First-principles data

tetragonal Ta<sub>4</sub>SiB(100) (P4/mcc, #124) was studied in DFT-r2SCAN, where its surface energy equals 3.11 J m⁻².
NbO(AsO4) (P4/n) was studied in r2SCAN+rVV10, where its average volume per atom equals 12.3 Å^3/atom.
tetragonal In<sub>2</sub>MgGeN<sub>4</sub> (I-42m, #121) was studied in r2SCAN+rVV10, where its r2SCAN-BTE phonon thermal conductivity at 300 K, maximised over all directions equals 65.85 W/(m K).
tetragonal Mn<sub>2</sub>Ta<sub>3</sub> (P4/mmm, #123) was studied in DFT-r2SCAN, where its net spin moment equals 0.00 μ_B/atom.